Computed values

According to r²SCAN+U, CsMnO(TeO3) in C2/m has a computed smallest direct gap of 2.64 eV.
According to r²SCAN+rVV10, CsRbO in R-3m has a computed minimum vertical gap of the isolated monolayer minus its band gap of 0.49 eV, an ionisation energy of a free-standing layer of 1.62 eV, a vacuum level offset ΔE_vac between the two sides of an isolated layer of 0.00 eV, a computed bulk-to-monolayer band-gap widening of -0.81 eV and a net sheet magnetisation of a free-standing layer of 0 μB per nm².
According to DFT-PBE, Ta5B12 in Immm (without spin polarization) has a ρ of 10.67 g/cm3, a cohesive energy of 7.46 eV/atom and an electronic density of states at the Fermi level N(EF) of 0.18 per eV per atom.
At the DFT (r2SCAN) level, Cs3NaAu4 in Pmmn shows a formation energy per atom of -0.26 eV/atom.
At the DFT (r2SCAN) level, Li2AgLuCl6 in P312 shows a mean atomic volume of 22.3 Å3/atom.
At the DFT-PBEsol level, LiCaC2N in Cm shows a mean atomic volume of 12.2 Å3/atom.
At the DFT (r2SCAN) level, GaAlN2 in P3m1 shows a ρ of 4.75 g/cm3, a formation energy with respect to competing phases of 8 meV atom⁻¹ and a cohesive energy of 5.14 eV/atom.
According to r²SCAN+rVV10, Cs3Fe2Cl9 in P63/mmc has a magnetic moment of 0.00 μB per atom.
At the r²SCAN+U level, Ac2AlTiO6 in I4/mmm shows a ρ of 8.46 g/cm3.
According to DFT-PBE, CaLa2As2I2 in R-3m has a ρ of 4.64 g/cm3 and a cohesive energy of 4.22 eV/atom.
According to DFT (r2SCAN), NaBiGa2O6 in R3 has a formation energy per atom of -1.61 eV/atom.
According to r²SCAN+rVV10, Ca3BiS3Br3 in R-3m has a mean atomic volume of 27.6 Å3/atom.
According to r²SCAN, quasi-harmonic to first order, TaNiB2 in Pnma has a r2SCAN-calculated average linear thermal expansivity at T = 300 K of 6.3 ppm/°C, an average linear thermal expansion coefficient from 300 to 1000 K calculated with r2SCAN of 7.7 ppm/°C, a mode-averaged Grüneisen parameter at 300 K calculated with the r²SCAN functional of 1.74 and a constant-volume thermal pressure coefficient at 300 K from the r2SCAN functional of 5.56 MPa/K.
According to DFT (r2SCAN), Eu2HBO5 in P1 has a mean atomic volume of 11.7 Å3/atom.
At the r²SCAN+U fit to orders level, LiFeF4 in P-421m (transition: Néel) shows a Weiss constant from a fit to ordered spin states of -217 K, a magnon bandwidth W from a fit to the energies of magnetic configurations of 22 meV and a magnon velocity from energy mapping of 7.3 km/s.
According to r²SCAN+U, Cu2Fe3F10 in C2/m has a computed electronic band gap of 0.46 eV.
At the DFT (r2SCAN) level, Ti5PtSb3 in P63/mcm shows a ρ of 8.15 g/cm3, a cohesive energy of 4.74 eV/atom and an electronic density of states at the Fermi level N(EF) of 0.594 per eV per atom.
At the DFT (r2SCAN) level, Tb2MgS4 in Cmc21 (remark: 4f levels left out) shows a computed electronic band gap of 1.66 eV.
According to hybrid DFT (HSE06), CuCoSe2Br4 in Fdd2 has a computed smallest direct gap of 0.85 eV.
At the DFT-PBE level, NiHfTaO6 in P42nm shows a largest local moment of 0.80 μB, a saturation magnetization of 0.11 T and a ferromagnetic stabilization energy relative to the lowest competing magnetic order of 0.0 meV per magnetic atom.
At the r²SCAN+U level, CrOF in P42/m shows a formation energy per atom of -2.63 eV/atom.
According to hybrid DFT (HSE06), NiCN2 in P63/mmc has an Eg^HSE06 of 3.29 eV.
At the r²SCAN+rVV10 level, Ta2NbB4S2 in P3m1 shows a mean atomic volume of 12.3 Å3/atom.
At the r²SCAN+rVV10 level, LiSrLaF6 in P3 shows a formation energy per atom of -4.12 eV/atom.